La₃PSeS in C2; BEEF-vdW (remark: doubtful: it includes the strain energy of another functional's geometry); energy of mixing from La3PSe2 and La3PS2 in the Immm structure: 5.184 meV/atom
La6P2SeS3 in C2; BEEF-vdW (remark: doubtful: it includes the strain energy of another functional's geometry); energy of mixing from La3PSe2 and La3PS2 in the Immm structure: 2.926 meV/atom